Computed values

Compound, Symmetry, Functional, Remark, Alloy formation enthalpy from the P4/mmm parent compounds Ba2HfZrO6 and Sr2HfZrO6 [meV/atom]
BaSrHfZrO6, Pmmm, PBE+D3(BJ), doubtful: the cell and its end members may not have kept one structure, 1.038